First-principles data

PBEsol+DMFT gives VRh (P4/mmm) a calculated band gap of 0.0 eV.

MACE-MPA-0 (machine-learned potential) predicts that Mg3InGe8 (R-3m) has a volume of 22 Å³ per atom.

DFT-LDA predicts that Nb3Se (Pm-3n) has a volume of 16 Å³ per atom.

r2SCAN meta-GGA predicts that Ga5Al3N8 (P3m1) has a lattice constant a of 3.154 Å, a lattice constant c of 20.46 Å, a density of 5.104 g/cm³ and a mean distance to the nearest neighbour of 1.915 Å.

DFT (PBEsol) gives famatinite Cu3SbS4 a lowest optical phonon at the zone centre (negative if imaginary) of 75.23 cm⁻¹.

DFT (PBEsol) predicts that ordered Ga0.8Al0.2P (Imm2) has a transverse speed of sound in a polycrystal of 3.681 km/s and an elastic Debye temperature of 446.9 K.

revTPSS gives ordered SrRhGe0.5Si0.5 (P4mm) a density of states within about 0.2 eV of the Fermi level of 0.534 states/eV per atom.

AM05 predicts that Y3AlC (Pm-3m) has a volume of 23 Å³ per atom.

r2SCAN meta-GGA predicts that La4Cu2LiZnSi4 (Imm2) has a volume of 22 Å³ per atom.

DFT (PBEsol) gives Ni3SnN (Pm-3m) ((111)-plane biaxial strain: -3%) a volume of 11 Å³ per atom.

DFT-LDA gives RbZn5 (P6/mmm) a density of states within about 0.2 eV of the Fermi level of 0.419 states/eV per atom.

r2SCAN meta-GGA gives Ba2V2Se2OF2 (I4/mmm) (under uniaxial strain of -1.5% in the [100] direction) (remark: not the ground state) a lowest optical phonon at the zone centre (negative if imaginary) of 70.35 cm⁻¹.